First-principles data

Si (Fd$\bar{3}$m), Si primary knock-on atom (PKA), single 22.6 eV recoil event, 4 Si nearest neighbours, 144-atom supercell at 0 K, initial velocity ~3° from [$\bar{3}$$\bar{1}$$\bar{1}$] and 57° from the vector to one of those neighbours, aimed to miss the Si atom 4.5 Å ahead by 0.2 Å; r2SCAN molecular dynamics; PKA displacement at t = 36.27 fs: 3.14 Å; PKA displacement at t = 54.68 fs: 3.09 Å; PKA displacement at t = 81.8 fs: 3.02 Å
ordered Si$_{0.5}$Ge$_{0.5}$ (F$\bar{4}$3m), Si primary knock-on atom (PKA), 144-atom simulation box at 0 K, individual trajectory at recoil energy 10.9 eV, 4 bonded Ge neighbours, impulse along [0.34 0.92 -1] at 49° to the direction towards one of them, Si atom 3.8 Å forward along the recoil axis and 1.0 Å off it; r2SCAN molecular dynamics; PKA displacement at t = 37.45 fs: 2.49 Å; PKA displacement at t = 55.83 fs: 3.20 Å; PKA displacement at t = 82.5 fs: 3.79 Å; PKA displacement at t = 122.25 fs: 4.37 Å; PKA displacement at t = 186.83 fs: 4.99 Å; PKA displacement at t = 276.26 fs: 4.88 Å
SiC (P6$_3$mc), C primary knock-on atom (PKA), polytype 4H, site: one of the inequivalent positions, coordination: 4 Si, cell: 192 atoms at 0 K, recoil direction: [0.59 -1 0.41 -0.04], angle to bonded-neighbor direction: 34°, impact parameter: 0.4 Å to C lying 3.0 Å ahead, recoil energy: 29.7 eV, one run; r2SCAN molecular dynamics; PKA displacement at t = 272.57 fs: 4.18 Å
C (Fd$\bar{3}$m), C primary knock-on atom (PKA), primary knock-on atom with 4 bonds to C, given 42.8 eV of kinetic energy along [-1 -0.32 -0.49], 54° from head-on with a bonded neighbor, aimed 0.4 Å wide of the C atom 2.9 Å ahead, one 184-atom simulation at 0 K; r2SCAN molecular dynamics; PKA displacement at t = 2.15 fs: 0.55 Å; PKA displacement at t = 3.47 fs: 0.86 Å; PKA displacement at t = 4.88 fs: 1.17 Å; PKA displacement at t = 7.48 fs: 1.68 Å; PKA displacement at t = 11.21 fs: 2.19 Å; PKA displacement at t = 15.86 fs: 2.43 Å
HfO$_2$, O primary knock-on atom (PKA), monoclinic baddeleyite, a < b < c, β = 99°, PKA coordinated by 4 Hf, 192-atom supercell at 0 K, recoil direction about 3° from [010] and 48° from the direction to a bonded neighbor, impact parameter 0.4 Å to the O atom 2.7 Å ahead, single trajectory at a PKA energy of 24.8 eV; r2SCAN molecular dynamics (remark: may be off, as a trajectory didn't conserve energy well); PKA displacement at t = 2.6 fs: 0.45 Å; PKA displacement at t = 3.91 fs: 0.66 Å; PKA displacement at t = 5.92 fs: 0.97 Å; PKA displacement at t = 8.84 fs: 1.36 Å; PKA displacement at t = 12.27 fs: 1.74 Å; PKA displacement at t = 18.71 fs: 2.29 Å
Si$_3$N$_4$, N primary knock-on atom (PKA), β-Si$_3$N$_4$ structure, PKA off the threefold axes with 3 Si neighbors, 182-atom supercell, 0 K, recoil direction ~3° from [10$\bar{1}$0] and 74° from the direction to a bonded neighbor, impact parameter 0.2 Å with the N atom 4.2 Å ahead, single trajectory, PKA energy 20.6 eV; r2SCAN molecular dynamics; PKA displacement at t = 2.69 fs: 0.45 Å; PKA displacement at t = 3.39 fs: 0.56 Å; PKA displacement at t = 5.54 fs: 0.89 Å; PKA displacement at t = 7.9 fs: 1.22 Å; PKA displacement at t = 11.64 fs: 1.66 Å; PKA displacement at t = 17.71 fs: 2.21 Å
Al$_2$O$_3$, Al primary knock-on atom (PKA), corundum lattice, primary knock-on atom with 6 bonds to O, 190-atom simulation cell at 0 K, initial velocity along [0.05 0.95 -1 -0.04], 38° off the direction of a bond partner, impact parameter 0.8 Å for the O atom 4.3 Å ahead, one run at a recoil energy of 17.2 eV; r2SCAN molecular dynamics; PKA displacement at t = 36.51 fs: 2.06 Å; PKA displacement at t = 56.94 fs: 2.39 Å; PKA displacement at t = 83.19 fs: 2.72 Å; PKA displacement at t = 120.68 fs: 2.78 Å; PKA displacement at t = 180.68 fs: 2.55 Å